{"compound": "CoFeO3", "space_group": "Pnma", "method": "r²SCAN+U", "density [g/cc]": 6.07, "ΔE vs. competing phases [meV/atom]": 101}
{"compound": "ScTiH4", "space_group": "P4/mmm, #123", "method": "r²SCAN+rVV10", "density [g/cc]": 3.34, "ΔE vs. competing phases [meV/atom]": -3, "E_coh [eV atom⁻¹]": 3.75, "total DOS at the Fermi energy [per eV per atom]": 0.07}
{"compound": "beryllium telluride", "space_group": "F-43m, #216", "method": "r²SCAN+rVV10", "density [g/cc]": 5.06, "ΔE vs. competing phases [meV/atom]": -461, "E_coh [eV atom⁻¹]": 3.66, "experiment": "density = 5.09 g/cm³ (zincblende, calculated (X-ray) density), cohesive energy = 661 kJ/mol (heats of formation)"}
{"compound": "Ta2Nb2V7Ge", "space_group": "R-3m, #166", "method": "r²SCAN", "density [g/cc]": 8.99, "ΔE vs. competing phases [meV/atom]": 32, "E_coh [eV atom⁻¹]": 5.63, "total DOS at the Fermi energy [per eV per atom]": 1.05}